First-principles data

When the recoil ejection of Si from the surface of 4H-polytype SiC(000-1) with a full layer of H, one on each top C atom (Si knocked outward at 0° to the surface normal, starting 1.70 Å below the highest atom, 4 Si-C bonds to the substrate, 0.98 nm² supercell at 0 K) is calculated with r²SCAN, the mean silicon-carbon bond length to the surface before the kick is 1.88 Å.